First-principles data

The (130) surface of GeNNb3 [Cmcm, #63] was studied in RPBE, where its non-dissociative N2 adsorption energy with the RPBE functional equals -0.30 eV.

The (11-20) surface of CeNiSi [P6_3/mmc, #194] was studied in RPBE, where its non-dissociative N2 adsorption energy with the RPBE functional equals -0.41 eV.

Within RPBE, the (101) surface of LaMgSn [Pnma] is found to have a non-dissociative N2 adsorption energy with the RPBE functional of -1.40 eV.

Within RPBE, the (111) surface of B2Os2Th [Fddd, #70] is found to have a non-dissociative N2 adsorption energy with the RPBE functional of -0.74 eV.

The (111) surface of C15 Ru2Sm was studied in RPBE, where its non-dissociative N2 adsorption energy with the RPBE functional equals -0.60 eV.

Within RPBE, the (101) surface of PrRuSn [Pnma] is found to have a non-dissociative N2 adsorption energy with the RPBE functional of -0.84 eV.

The (10-10) surface of CuNi4Y [P-6m2, #187] was studied in RPBE, where its non-dissociative N2 adsorption energy with the RPBE functional equals -0.98 eV.

The (11-21) surface of B2DyRh3 [P6/mmm, #191] was studied in RPBE, where its non-dissociative N2 adsorption energy with the RPBE functional equals -0.51 eV.

The (201) surface of La2PbRh2 [P4/mbm, #127] was studied in RPBE, where its non-dissociative N2 adsorption energy with the RPBE functional equals -0.09 eV.

Within RPBE, the (001) surface of P2PrRu2 [I4/mmm, #139] is found to have a non-dissociative N2 adsorption energy with the RPBE functional of -0.47 eV.

The (0001) surface of Li2Sr3P2 [R-3m] was studied in RPBE, where its non-dissociative N2 adsorption energy with the RPBE functional equals -0.26 eV.

Within RPBE, the (201) surface of Th2Ir2Pb [P4/mbm] is found to have a non-dissociative N2 adsorption energy with the RPBE functional of -0.10 eV.

The (100) surface of DyLaNi4 [F-43m, #216] was studied in RPBE, where its non-dissociative N2 adsorption energy with the RPBE functional equals -0.56 eV.

The (011) surface of AcNi2Si4Tb [Amm2, #38] was studied in RPBE, where its non-dissociative N2 adsorption energy with the RPBE functional equals -0.31 eV.

The (010) surface of KCaRu4P4 [Cmmm] was studied in RPBE, where its non-dissociative N2 adsorption energy with the RPBE functional equals -0.32 eV and its dissociative chemisorption energy of N2 with fragments on neighbouring sites at the RPBE level equals 1.08 eV.

The (010) surface of Ga2PdTb [Cmcm, #63] was studied in RPBE, where its non-dissociative N2 adsorption energy with the RPBE functional equals -0.28 eV.